DFT results

r2SCAN meta-GGA gives dilute-limit P incorporation in Mn5Si3-type Zr5Si3 (remark: it replaces Si; with a chemical potential of -1.84 eV for the replaced atom) a solution enthalpy referenced to the pure solute element of -2.91 eV.
r2SCAN meta-GGA gives a dilute substitutional boron impurity at the germanium site (B_Ge) in ScMnGe (P-62m) (remark: with a chemical potential of -1.44 eV for the replaced atom) a solution enthalpy referenced to the pure solute element of -0.48 eV.
r2SCAN meta-GGA predicts that dilute-limit Al incorporation in face-centered cubic Pt (remark: it replaces Pt) has a solution enthalpy referenced to the pure solute element of -2.98 eV, a dissolution enthalpy under solute-saturated conditions of 0.08 eV, a solute-induced volume change of -2.0 Å³ per solute atom and a maximum binding energy between the solute and a neighbouring vacancy of -0.02 eV.
r2SCAN meta-GGA gives dilute-limit Bi incorporation in ZrCoGa (P-62m) (remark: it replaces Ga; with a chemical potential of -0.96 eV for the replaced atom) a solution enthalpy referenced to the pure solute element of 0.15 eV.